With PBEsol, we obtain for wurtzite GaN co-doped with Ca (16.7% of cation sites) and Ti (16.7% of cation sites) ((0001) epitaxial film, +2% biaxial strain, alloy modeled by one Ga32Ca8Ti8N48 SQS) (remark: not checked against measurements) a kt² of 8.1 %.

With r2SCAN+rVV10, we obtain for Sc-doped wurtzite AlN with Sc on 50% of cation sites, confined to alternate (0001) planes (unstrained Al24Sc24N48 supercell) (remark: this method missed its lab check; functionals disagree widely) a kt² of 14.8 %.

With r2SCAN+rVV10, we obtain for Y-substituted wurtzite GaN (25% cation-site substitution) (fully relaxed Ga36Y12N48 supercell, one special quasi-random structure) (remark: not checked against measurements) a kt² of 8.3 %.

Calculations on wurtzite AlN co-doped with Zn (16.7% of cation sites) and Si (16.7% of cation sites) ((0001) epitaxial film, -2% biaxial strain, alloy modeled by one Al32Zn8Si8N48 SQS) with LDA (remark: the same calculation in r2SCAN+rVV10 missed its lab check) yield a kt² of 2.6 %.

With HSE06, we obtain for wurtzite GaN co-doped with Zn (25% of cation sites) and Mo (8.33% of cation sites) (fully relaxed Ga32Zn12Mo4N48 supercell, one special quasi-random structure) (remark: not checked against measurements) a kt² of 1.0 %.

With HSE06, we obtain for wurtzite GaN co-doped with Li (2.08% of cation sites) and Si (4.17% of cation sites) (fully relaxed Ga45Si2LiN48 supercell, one special quasi-random structure) (remark: not checked against measurements) a kt² of 1.6 %.

With LDA, we obtain for wurtzite AlN co-doped with Be (16.7% of cation sites) and Ti (16.7% of cation sites) (fully relaxed Al32Be8Ti8N48 supercell, one special quasi-random structure) (remark: the same calculation in r2SCAN+rVV10 missed its lab check) a kt² of 18.3 %.

Calculations on wurtzite AlN with Y on 33.3% of the cation sites ((0001) film at -1% biaxial strain, one quasi-random Al32Y16N48 cell) with PBEsol (remark: the same calculation in r2SCAN+rVV10 missed its lab check) yield a kt² of 12.9 %.

Calculations on wurtzite Al0.75Sc0.25N with Zn on 4.17% of the cation sites and Si on 4.17% of the cation sites (stress-free, one quasi-random Al32Sc12Si2Zn2N48 cell) with HSE06 (remark: the same calculation in r2SCAN+rVV10 missed its lab check) yield a kt² of 15.4 %.

With HSE06, we obtain for Ca-substituted wurtzite ZnO (33.3% cation-site substitution) (fully relaxed Zn32Ca16O48 supercell, one special quasi-random structure) (remark: not checked against measurements) a kt² of 21.6 %.

Calculations on wurtzite Zn0.67Mg0.33O doped with Ti (2.08% of cation sites), charge-compensated by cation vacancies (2.08% of cation sites) (fully relaxed Zn30Mg16TiO48 supercell, one special quasi-random structure) with LDA (remark: not checked against measurements) yield a kt² of 14.1 %.

With LDA, we obtain for wurtzite Al0.75Sc0.25N:C,O (4.17% C and 4.17% O on an anion-site basis) (fully relaxed Al36Sc12C2N44O2 supercell, one special quasi-random structure) (remark: the same calculation in r2SCAN+rVV10 missed its lab check) a kt² of 21.7 %.